Computed values

TiAuAl(110) slab (I4mm), 8.3 Å film; DFT (r2SCAN); near-Fermi-level density of states (DOS, window half-width ≈ 0.2 eV): 0.846 states/eV per atom
RhPt2Al4(10-11) slab (R-3m), 10.8 Å film; HSE12s; near-Fermi-level density of states (DOS, window half-width ≈ 0.2 eV): 0.140 states/eV per atom
MnAu5Al (P4/mmm), Re substituting for Mn, 1 in 4; DFT-PBEsol; substitutional energy: 2.77 eV
In2GaSe2S (P3m1), V_In^{0} defect (next to 1 Ga and 3 S), 36-atom cell, from the pure elements; r2SCAN+D3(BJ) (remark: doubtful: it includes the strain energy of another functional's geometry); defect formation energy: 3.85 eV
BaCaPt3Cu (R3m); DFT (r2SCAN); bulk modulus B: 110 GPa
Mg2AuAg(110) slab (Fm-3m), 18.5 Å film; hybrid DFT (HSE06); theoretical Eg: 0.00 eV
MnCuGa (P63/mmc); SevenNet-0 (machine-learned potential); softest optical mode frequency at q = 0 (negative if unstable): 47.97 cm⁻¹
La3N2S (P-3m1), V_S^{0} defect, 24-atom cell; DFT-PBEsol; near-Fermi-level density of states (DOS, window half-width ≈ 0.4 eV): 0.392 states/eV per atom
Ta2VO6(010) slab (C2/m), 5.6 Å film; hybrid DFT (HSE06); largest local spin magnetic moment μ_spin: 2.415 Bohr magnetons
La5Ag4 (C2/m); DFT-PBEsol (remark: without LO-TO splitting); highest-frequency Γ mode without LO–TO splitting: 140 cm⁻¹
BaHfAs2 (P63/mmc), (11-20) surface, 4.0 Å film; hybrid DFT (HSE06); theoretical Eg^dir: 1.566 eV
Fe2Ni5 (R-3m); DFT-PBEsol (remark: without LO-TO splitting); highest-frequency Γ mode without LO–TO splitting: 306 cm⁻¹
PdBiTe(001) slab (P2_13), 10.0 Å film; vdW-DF3-opt1 (remark: doubtful: it includes the strain energy of another functional's geometry); surface energy: 0.62 J m⁻²
Sb4TeSe3Br4 (P3m1); DFT (LDA); harmonic mean of the directional hole effective masses: 0.491 m0; GH: 16.16 GPa; E_VRH: 41.02 GPa; C11: 66.90 GPa; C12: 21.05 GPa; C13: 17.50 GPa
BaGdAuSe3 (Cmcm); hybrid DFT (HSE06) (remark: doubtful: the step to a band edge, which was taken from another method's bands, may not hold here); theoretical largest energy gap near the Fermi level: 1.976 eV; theoretical energy gap between occupied and unoccupied states: 1.976 eV
Na2CdSTe (P3m1), Al substituting for Cd, 1 in 9; PET-OMAD-S (machine-learned potential); substitutional energy: -0.18 eV
Fe5Co6Si(001) slab (Immm), 17.7 Å film; HSE12s; theoretical Eg: 0.00 eV
WCr2 (Fd-3m), Cr_W^{0} defect, 24-atom cell, Cr-rich; AM05 (remark: doubtful: it includes the strain energy of another functional's geometry); defect formation energy: 0.86 eV
Co2Pt (C2/m); EAM (force field); mean atomic volume: 12.2 A^3/atom
ordered MgCu2Si0.5Ge0.5S3Se (Cm); TASK; electron band mass: 0.47 m0
AuCuNi3Sn2(010) slab (Cm), 3.9 Å film; DFT-PBEsol; theoretical Eg: 0.00 eV
HfNbC (Cm); optB86b-vdW; near-Fermi-level density of states (DOS, window half-width ≈ 0.4 eV): 0.676 states/eV per atom
In2Sb4Te9 (Cm), freestanding sheet, 2 layers; r2SCAN+D3(BJ) (remark: doubtful); E_vac − E_CBM: 4.80 eV
LaCo2P2 (P4/nmm), (100) surface, 4.0 Å film; r2SCAN+rVV10 (remark: doubtful); near-Fermi-level density of states (DOS, window half-width ≈ 0.2 eV): 0.515 states/eV per atom; spin polarisation near the Fermi level: -7.06 %; largest local spin magnetic moment μ_spin: 1.541 Bohr magnetons
TeSeF (P-1), sheet, 3 layers; HSE06+D3(BJ); vacuum work function: 5.84 eV
Cs2CaCd2Te4 (P-1), Ba_Cs defect, 1 in 8; MACE-MPA-0 (machine-learned potential); substitutional energy: -0.52 eV
Zn3Ta2O8 (C2/c), Co_Zn defect (site 1 of 2), 1 in 6; DFT (r2SCAN); net spin magnetization integrated over the cell: 3.001 Bohr magnetons; largest local spin magnetic moment μ_spin: 2.632 Bohr magnetons
LaTiO3(001) slab (C2/m), 17.5 Å film; DFT-PBEsol; vacuum work function: 2.55 eV
Ru2RhCoAl4 (R3m), (11-20) surface, 4.2 Å film; DFT (r2SCAN); near-Fermi-level density of states (DOS, window half-width ≈ 0.2 eV): 0.654 states/eV per atom; spin polarisation near the Fermi level: -20.85 %; largest local spin magnetic moment μ_spin: 1.737 Bohr magnetons
In2Ge (Fm-3m); DFT (r2SCAN); mean atomic volume: 26.5 A^3/atom
BaAu2GeSn (P4/nmm), V_Ge^{0} defect, 30-atom cell, from the pure elements; hybrid DFT (HSE06) (remark: doubtful: it includes the strain energy of another functional's geometry); defect formation energy: 1.20 eV
NbGaF6 (P312), neutral F vacancy, 24-atom cell, from the pure elements; SevenNet-0 (machine-learned potential); defect formation energy: 3.89 eV